Computed values

H2O adsorbed on amorphous SiO2 with 4.1 F per nm², coverage 0.69 per nm², intact by CCSD(T)-corrected RPA+rSE//r²SCAN+rVV10 (remark: not checked against measurements; one small patch, and a learned potential made the glass; the surface is metastable, as it has a lower form) → energy of adsorption, negative when adsorption is favorable -0.32 eV
the gas-phase ligand exchange Ir(acac)(CO)2 + SiH2Cl2 → IrCl(CO)2 + SiH2ClOC(CH3)(CHC(CH3)(O)), acac: acetylacetonate by r²SCAN-D4//ωB97X-D3(BJ) (remark: not checked against measurements) → ΔH_TS (298 K, singlet, step 2 of 2, vs. separated reactants) 88.1 kJ mol⁻¹
uncovered, distorted (100) face of TaN in its cubic phase, F atom (bonded to Mo; 2.1 Å above the adsorbate-free surface's top heavy atom) of intact adsorbed MoF6, coverage 0.65 per nm² by PBEsol ΔSCF on r²SCAN+rVV10 geometries (remark: its lab check passed, but had no case like this; the thin slab distorts; the surface is metastable, as it has a lower form; the slab is probably too thin, so it may be 0.4 eV off; at best metastable, as a reacted form is lower) → BE(F 1s) relative to the Fermi edge with single-line experimental calibration 683.51 eV
hexagonal GeO2, Al on the Ge site (AlGe), in the growth that favours it most, with chemical potentials relative to the elements of -6.76 eV for Al and -3.08 eV for Ge by r²SCAN with HSE06 band edges (remark: not checked against measurements) → E_f(q = +2, E_F = E_VBM) 0.96 eV, E_f(q = -1, E_F = E_VBM) 4.43 eV, defect formation energy E^f for a mid-gap Fermi level 1.69 eV
reaction HF* → F* + H* on Al-terminated θ-CuAl2(001) precovered with 10.9 F per nm², 1.46 nm² cell by optB88-vdW//rev-vdW-DF2 (remark: the same calculation in rev-vdW-DF2 missed its lab check on clean surfaces' barriers; the layer has a lower arrangement that the search missed; the barrier may be too high, as the path starts above the reactants' lowest state; the surface itself rearranges; counts from the reactant's rearranged layer; the top may be too high, as its layer is in a higher form than the reactant's; the search may have missed a lower arrangement of the layer; may include a further rebuilding of the surface; any barrier to entering the layer is left out; the saddle is mainly another motion than the bond's breaking) → apparent activation energy relative to the gas-phase reactant 0.02 eV
wurtzite BeO (#186), beryllium vacancies, charge -2, no free-carrier scattering, 1e20 defects/cm³, 300 K, relaxation-time approximation by HSE06 (partly with r²SCAN force constants) + T-matrix and Boltzmann transport (remark: the same calculation in r2SCAN missed its lab check on dopants that give free carriers; the defect's scattering is probably a little low; a lower structure may have been missed; this charge state may not be the stable one) → phonon frequency at 50% cumulative lattice thermal conductivity 7.2 THz, phonon MFP at 50% thermal conductivity accumulation 68 nm
N on O's site in amorphous In-Ga-Zn oxide (In:Ga:Zn = 5:1:3), at an O site originally bonded to Zn at 1.99 Å, In at 2.05 Å, In at 2.09 Å by HSE06 (relaxed in HSE06) (remark: a learned potential made the glass; not checked against measurements, and a related check on crystals missed; one site in one model) → effective electron correlation energy (U) 1.23 eV
Rh (Fm-3m), I migration by the interstitial mechanism, on the way I takes a site of Rh and pushes that atom out, under 1 bar each of HI and H2, as if the solution stayed dilute and no compound formed by RPBE + harmonic transition-state theory on rescaled r²SCAN geometries and vibrations (remark: not checked against measurements; the small cell strains the interstitial, raising its energy; the small cell strains the saddle, raising its energy; one saddle of the network is mostly a move of host atoms, with an assumed prefactor; the barrier differs much at the rougher settings that chose the path) → log10 P (permeability in atoms/m/s, T = 100 °C) -101.6, log10 P (permeability in atoms/m/s, T = 400 °C) -48.5, log10 P (permeability in atoms/m/s, T = 800 °C) -23.8
the gas-phase dissociative ionization e⁻ + TaMe3 → TaMe2⁺ + CH3 + 2 e⁻ by CCSD(T)//ωB97X-D3(BJ) (remark: not checked against measurements; a ground state's spin is unsure) → thermodynamic threshold (T = 0 K) 9.77 eV
Ru(EtCp)2 adsorbed on bare amorphous InGaZnO4, coverage 0.86 per nm², intact by HSE06-D3//r²SCAN+rVV10 (remark: not checked against measurements; one small patch, and a learned potential made the glass; a bond of the surface opens) → energy of adsorption, negative when adsorption is favorable -1.83 eV
polar orthorhombic (Pca21) ZrO2 with Y on 6.25% of the cation sites and Nb on 6.25% of the cation sites, (001) film at 0% biaxial strain, one quasi-random Zr28Y2Nb2O64 cell, uniform polarization reversal through the tetragonal structure by DFT (LDA) (remark: the same calculation in r2SCAN+rVV10 missed its lab check; real films switch at far lower fields) → intrinsic E_c from the steepest slope of the path (forward) 8.8 MV/cm, intrinsic switching field from the maximum slope of the energy path, backward 9.1 MV/cm
ZrO2:Gd (Pca2₁, 6.25% cation-site substitution, 1.56% of O sites vacant for charge balance), (111) film at 0% biaxial strain, one quasi-random Zr30Gd2O63 cell, single domain, axis 1 the long one and 3 along the polarization as counted from fluorite by DFT (PBEsol) (remark: not checked against measurements) → 33 component of the piezoelectric stress tensor e -0.99 C/m2, 31 component of the piezoelectric stress tensor e -0.68 C/m2, 32 component of the piezoelectric stress tensor e -1.48 C/m2, 15 component of the piezoelectric stress tensor e -0.04 C/m2, 24 component of the piezoelectric stress tensor e 0.89 C/m2
one lead atom on an unsupported hexagonal BN monolayer with a 21.8° tilt boundary of five- and seven-membered rings, with B-B bonds, at the transition state for passing through by r²SCAN+rVV10 → z (mid-plane of the sheet = 0) 0.18 angstrom, electrons lost by Pb according to Bader charge analysis 0.30 e, atomic moment of lead by Hirshfeld analysis 0.00 μB, N↑ − N↓ 0 μB, shortest lead–nitrogen distance 2.09 angstrom, shortest lead–boron distance 2.10 angstrom
(001)-oriented silicon with a chemisorbed hydrogen adlayer (2×1 reconstruction), neutral Bi atom on Si's site, 2.36 nm² cell by r²SCAN+rVV10 (remark: its k-points omit Γ, so the gap may be too wide) → highest occupied level of the slab (with Bi in the second atomic layer, relative to vacuum) -3.95 eV, lowest unoccupied level of the slab (with Bi in the second atomic layer, relative to vacuum) -3.66 eV, highest occupied level of the slab (with Bi in the third atomic layer (between the dimer rows), relative to vacuum) -3.75 eV, lowest unoccupied level of the slab (with Bi in the third atomic layer (between the dimer rows), relative to vacuum) -3.63 eV
NiAl (Pm-3m), free-standing 1.29 nm thick (100) film, 9 atomic layers, both faces Al-terminated, with 6.1 O atoms/nm² adsorbed in an ordered layer on the top face, 300 K, current along [011] by RPBE on rescaled r²SCAN geometries (remark: not checked against measurements) → width-normalised Sharvin conductance G_Sh/W 14.0 G₀/nm, conductance per unit cross-section in the ballistic limit 0.825 ×10¹⁵ S/m², Sharvin conductance per unit area relative to the bulk value 0.828, σ/σ_bulk in the constant relaxation time approximation with τ = τ_bulk 0.636, ballistic conductance relative to the clean film along the same crystal direction 0.857
amorphous Al2O3 with 7.2×10¹⁴ OH/cm², reaction Mo(CO)6 → Mo(CO)5* + CO at a full inhibitor layer of benzotriazole (bound by benzotriazole + OH* → C6H4N3* + H2O; 3.6 per nm²), less one molecule per cell,, 1.11 nm² cell by r²SCAN+rVV10 (remark: one patch of a glass that a learned potential made; the slab has a lower form) → q_B(reacting O, TS) from Bader charge analysis -1.40 e, q_B(reacting Mo, TS) from Bader charge analysis 1.41 e, q_B(reacting C, TS) from Bader charge analysis 1.19 e
gaseous RhF5, 10 Pa in 100 Pa of N2 by unimolecular rate theory on ωB97M(2)//PBE0-D3(BJ) (remark: the same calculation in ωB97M-V missed its lab check on main-group rates) → log10 of an upper bound on the summed rates of all one-step unimolecular decomposition channels in s⁻¹ at 100 °C -5.4, log10 of an upper bound on the summed rates of all one-step unimolecular decomposition channels in s⁻¹ at 200 °C -1.6, log10 of an upper bound on the summed rates of all one-step unimolecular decomposition channels in s⁻¹ at 300 °C 0.8, log10 of an upper bound on the summed rates of all one-step unimolecular decomposition channels in s⁻¹ at 400 °C 2.3, temperature giving an upper bound of 0.01 s⁻¹ on the total first-order rate constant for one-step unimolecular decomposition 185 °C
2×2 Ga adatom structure of clean GaN(000-1), reaction N2H4(g) → N2H3* + H* (dissociative adsorption; N2H3 goes to the Ga adatom and H to the N rest atom) at an adatom and the nearest rest atom (bare Ga and bare N), 1.05 nm² cell by transition-state theory on RPBE//r²SCAN+rVV10 (remark: r2SCAN+rVV10 missed its lab check on barriers) → log10(k/s⁻¹) from the adsorbed state at 700 °C 11.5, log10(k/s⁻¹) from the adsorbed state at 900 °C 11.8, log10(k/s⁻¹) from the adsorbed state at 1100 °C 12.0
CO2 adsorbed on Ru(0001) precovered with 11.8 O per nm², 1.02 nm² cell by r²SCAN+rVV10//rev-vdW-DF2 (remark: the same calculation in rev-vdW-DF2 missed its lab check on clean surfaces) → E_ad (negative = bound) -0.29 eV
O(2×1)/Mo(110) with threefold-hollow adsorption at θ_O = 0.5, N atom (bonded to 2 H and C, and to Mo of the surface) of intact adsorbed aniline, coverage 0.89 per nm² by PBEsol ΔSCF on r²SCAN+rVV10 geometries (remark: its lab check passed, but had no case like this) → BE(N 1s) relative to the Fermi edge with single-line experimental calibration 400.18 eV
Cu on Pt's site in free-standing monolayer 1T-PtSe2 by dielectric-dependent range-separated hybrid r²SCAN → ground-state charge for electron chemical potential at midgap 0.00 e, upper end of the range of stable charges 1 e, minimum stable charge state -1 e
beta-Si3N4 (P63/m), N on Si's site, net spin 1 μB at charge -2 and 0 μB at charge -3 by HISS (remark: such values missed their lab check) → Franck–Condon relaxation energy in charge state -2 after a vertical transition from charge state -3 2.22 eV, Huang–Rhys factor for lattice relaxation after the charge-state change -3 → -2, evaluated in charge state -2 38, effective mode energy in charge state -2, one-dimensional -2/-3 configuration coordinate 55 meV, Franck–Condon relaxation energy in charge state -3 after a vertical transition from charge state -2 1.81 eV, Huang–Rhys factor for lattice relaxation after the charge-state change -2 → -3, evaluated in charge state -3 24, effective mode energy in charge state -3, one-dimensional -2/-3 configuration coordinate 71 meV
In-Ga-Zn oxide (amorphous, 4:2:3 metal atomic ratio), H atom (of a hydroxyl; nearest O at 0.996 and 1.60 Å; its O has Zn at 2.12 Å (which has 5 O), In at 2.24 Å (6 O), In at 2.31 Å (6 O)) at interstitial H (charge -1; as a hydroxyl; nearest metals In at 2.3 Å, In at 2.5 Å, Zn at 2.5 Å, In at 2.6 Å and In at 2.8 Å) by DFT (r2SCAN) (remark: such values missed their lab check, which had only other elements; a learned potential made the glass; metals trap two of the electrons, and in HSE06 such forms are almost never as stable as charge +1) → ²H NMR quadrupolar coupling parameter C_Q 0.193 MHz, asymmetry parameter η of the electric field gradient tensor 0.08
amorphous HfO2 with 6.7×10¹⁴ OH/cm², HfI4 adsorbed on a full inhibitor layer of (dimethylamino)trimethylsilane (bound by SiMe3(NMe2) + H* → SiC3H9* + C2H7N; 2.5 per nm²), 1.19 nm² cell by r²SCAN+rVV10 (remark: not checked against measurements; one patch of a glass that a learned potential made) → adsorption energy of the intact molecule, negative when bound -0.94 eV
Ir(111)-(2×2) with 0.25 ML of O in fcc sites, O atom (in OH; bonded to H, and to Ir of the surface; accepting an H bond from O) of reacted H2O2 (split into 2 × OH (on Ir)), coverage 0.98 per nm² by r²SCAN ΔSCF on r²SCAN+rVV10 geometries (remark: other products may be lower) → BE(O 1s) relative to the Fermi edge with single-line experimental calibration 530.12 eV
4H-SiC(000-1), otherwise H-terminated, reaction C2H2(g) → C2H2* (addition to dangling bonds; one C atom bonds to the bare site) at a bare C atom, a neighbouring C bears H, 0.98 nm² cell by transition-state theory on rev-vdW-DF2//r²SCAN+rVV10 (remark: r2SCAN+rVV10 missed its lab check on barriers) → common logarithm of the barrier-crossing frequency per free site, in s⁻¹, from the gas at 1 Torr and 1100 °C 3.9, common logarithm of the barrier-crossing frequency per free site, in s⁻¹, from the gas at 1 Torr and 1350 °C 4.0, common logarithm of the barrier-crossing frequency per free site, in s⁻¹, from the gas at 1 Torr and 1600 °C 4.0
H_O in a-InSnO (In:Sn = 9:1), charge +1, with H bonded to In at 1.82 Å, In at 2.08 Å, and 2.65 Å from the nearest O by DFT (r2SCAN) (remark: a learned potential made the glass; this method's wavenumbers just missed their lab check) → frequency of the highest harmonic H mode 1505 1/cm, net charge on H by Bader partitioning -0.43 e
diamond cubic Si (Fd-3m), N on Si's site, charge 0, spin 1/2, about C3v symmetry, nucleus: Si with 4 Si at 2.35 to 2.36 Å, 5.83 Å from the atom with the most spin, mean of 3 alike by hybrid DFT (HSE06) → Voronoi atomic spin population ρ 0.018 electrons, s-projected spin magnetization within the atom's PAW sphere 0.002 electrons, local p-channel spin population (PAW-sphere projection) 0.006 electrons
a vacancy of Ta in amorphous Ta4N, mean over sites by DFT (r2SCAN) (remark: not checked against measurements; a learned potential made the glass; sites were chosen for an easy hop of the host's atom) → energy of formation with respect to bulk Ta 3.10 eV
WSi2, [001] step on the (110) surface, C11b structure, unreconstructed, one layer high, from the vicinal (210) surface with terraces 6.8 Å wide, mean over the Si atoms with 8 neighbours within 3.13 Å by DFT (PBEsol) → outward relaxation perpendicular to the vicinal surface relative to the bulk-terminated position 0.02 angstrom, mean bond strain with respect to the bulk crystal -0.4 %
amorphous ternary oxide containing indium and zinc in a mole ratio of 1 to 3, Zn atom (bonded to 4 O at 1.92 to 2.10 Å), defect-free, quenched sample 1 by LAK on r²SCAN geometries (remark: such values missed their lab check; a learned potential made the glass) → QCC C_Q for Zn-67 36.4 MHz
Mo/Mo2O5/Mo via interface, bcc (110) on both sides, with ≈4 Å of melt-quenched Mo2O5, mean of 3 small samples, listed from the bottom up, close-packed rows parallel by DFT (r2SCAN) (remark: this method missed its lab check; a learned potential made the glass; the film has reacted with the leads) → rigid work of separation at the weakest rigid cut 3.07 J/m², relaxed W_sep at the weakest rigid cut 1.17 J/m²